DFT results

harmonic transition-state theory on optB88-vdW//rev-vdW-DF2 gives the reaction Ir(MeCp)(cod)* → Ir(cod)* + (MeCp)* on Ir(111) precovered with 7.4 O per nm² (1.61 nm² cell, cod: 1,5-cyclooctadiene) (remark: the same calculation in rev-vdW-DF2 missed its lab check on clean surfaces' barriers; any barrier to entering the layer is left out; DFT didn't follow the whole path; may be too fast, as any rise to the separated fragments isn't counted) a log10(reaction probability per collision from the gas) at 300 °C, site blocking by the layer ignored of -3.4. r2SCAN molecular dynamics predicts that the recoil ejection of AlF from the surface of F-covered AlN(0001), θ = 0.75 per top Al atom (E_kick = 13.12 eV away from the surface along its normal, on AlF as a whole incl. bridging ligands, single run, 3 Al-N, 1 Al-F and 1 F-Al anchoring bonds, Al 1.69 Å below the topmost atom, 1.00 nm² cell, 0 K, fragment tracked as kicked atoms with attached ligands, dissociated ones removed) has a m_sph of the departing fragment at t = 7.43 fs of 0.00 μB, a m_sph of the departing fragment at t = 15.93 fs of 0.00 μB, a m_sph of the departing fragment at t = 26.05 fs of 0.00 μB, a m_sph of the departing fragment at t = 38.9 fs of 0.00 μB, a m_sph of the departing fragment at t = 60.97 fs of 0.19 μB and a m_sph of the departing fragment at t = 90.71 fs of 0.27 μB. TASK predicts that O_i near the a-HfO2/a-SiO2 interface (2.1 Å deep in a-HfO2 from interface 2, coordination 1 Hf + 1 Si (q = 0), 2 Hf + 1 Si (q = -2)) (remark: one site in one model; a metastable level in HSE06; the defect moves or rebonds away from this site; its depth differs with its charge; the same calculation in HSE06 missed its lab check) has an E(0/-1) − EV, with EV of amorphous HfO2 of 1.40 eV. DD-r2SCAN gives Ti replacing Al in AlAs (aluminum arsenide) (N↑ − N↓ equivalent to 1 μB at q = 0 and 2 μB at q = -1) (remark: such values missed their lab check) a vertical PL energy, conduction band electron captured by the defect at q = 0 of 0.46 eV, a vertical photoionisation energy for electron release from charge state -1 of 0.73 eV, a photon energy of vertical emission on hole capture at charge -1, if radiative of 1.61 eV and a vertical valence-band-to-defect transition energy, initial charge 0 of 1.89 eV. r2SCAN+rVV10 predicts that 5.5 S-for-O substitutions per nm² on initially bare anatase TiO2(001) (1.28 nm² surface cell) (remark: from a provisional projection; the starting surface has a lower form) has a pre-modification mean ICOHP of the back bonds to O that survive, at surface Ti that becomes bonded to 2 added S of -4.18 eV and an average Ti-O back-bond ICOHP after surface modification (unbroken bonds, surface Ti with 2 added S) of -4.11 eV. PBEsol on HSE06 geometries predicts that a defect pair of Sc replacing Hf and Sc replacing Hf in monoclinic hafnium oxide (space group P21/c) (charge -1, spin 1/2, about C1 symmetry, nucleus: Sc with 7 O at 2.06 to 2.26 Å, part of the defect, 2.14 Å from the atom with the most spin) (remark: this charge is never the stable one) has a spin density integrated over the atom's Voronoi cell of -0.011 electrons. HSE06 hybrid DFT predicts that a Ga vacancy near the SiO2/Al0.25Ga0.75N interface, polar faces (depth 5.8 Å into Al0.25Ga0.75N from interface 1 (metal-face Al0.25Ga0.75N(0001)/SiO2 interface), bonded to 4 N) (remark: one site in one model; not converged with the cell's size; an unsure charge correction; this method missed its lab check) has an optical (vertical) defect level for charge -2 → -3, referenced to the valence band edge of Al0.25Ga0.75N of 2.91 eV, a relaxation energy after the vertical transition from charge -2 to -3 of 0.76 eV, an optical (vertical) defect level for charge -3 → -2, referenced to the valence band edge of Al0.25Ga0.75N of 1.55 eV, a relaxation energy after the vertical transition from charge -3 to -2 of 0.59 eV and a mass-weighted atomic displacement on charge capture or emission, ΔQ (-2/-3) of 2.3 amu^½ Å. ωB97M-V//ωB97X-D3(BJ) gives gaseous SbMe(NiPr2) (name: (diisopropylamido)(methyl)antimony) (remark: not checked against measurements) an adiabatic ionization energy of 6.20 eV.